DFT results

r2SCAN+rVV10 predicts that tetragonal O3PbTi [P4mm] has a computed smallest valence-to-conduction band gap at the same k-point of 2.420 eV.